Calculations on C on Si's site next to Mg on Si's site in β-Si3N4 (space group P63/m) (charge -1, C1 symmetry, local vibrational mode: the highest of 3 found about its light atoms, mainly a stretch of N-C) with r2SCAN meta-GGA (remark: further local modes may be missing) yield a harmonic frequency of 1440 cm-1, a harmonic frequency with ¹³C substituted for ¹²C at the defect C atom of 1408 cm-1 and a ν̃_harm (¹⁴N → ¹⁵N at an N 1.32 Å from the defect C) of 1423 cm-1.

With r²SCAN+rVV10, we obtain for a gain peak (mostly the antisymmetric deformation of CH3 bonded to C) in the infrared difference spectrum (after less before, reacting groups only, field normal to the surface, 20 cm-1 line width) of the step Hf(NEtMe)4 → Hf(NEtMe)3* + NEtMe* on bare α-quartz SiO2(0001), closed by siloxane bridges (lateral cell size 1.4 nm²) (remark: such values missed their lab check in r2SCAN+rVV10; the product may have lower forms) a harmonic vibrational frequency of 1479 cm-1.

Calculations on the band of the As-H stretch of AsH2 bonded to Ge (the higher in wavenumber of 2 such; one mode per cell) at the reacting site after the step AsH3(g) → AsH2* + H* (at neighbouring atoms of two dimers in one row (bare Ge and bare Ge)) on clean Si(001)-2×1 (2.4 nm² cell) with rev-vdW-DF2 (remark: the product may have lower forms) yield a harmonic vibrational frequency of 2062 cm-1.

Calculations on the N self-interstitial in wurtzite GaN (space group #186) (charge +2, C1 but nearly Cs symmetry, local vibrational mode: the 3rd highest of 3, an asymmetric Ga-N-Ga stretch, in a phonon gap) with PBEsol at r²SCAN's lattice (remark: its lab check passed, but had no case like this) yield a harmonic frequency of 399 cm-1.